First-principles data

| Formula | System | Functional | Remark | Result |
|---|---|---|---|---|
| the gas-phase ion-pair formation e⁻ + B2Br4 → BBr2⁺ + BBr2⁻ + e⁻ | parent molecule: diboron tetrabromide | CCSD(T)//ωB97X-D3(BJ) | not checked against measurements | thermochemical threshold energy at 0 K 9.73 eV |
| the reaction SiH2OH* → SiHOH* + H* on Mo(110) | - | rev-vdW-DF2 | this method missed its lab check | activation barrier from the adsorbed reactant 0.09 eV |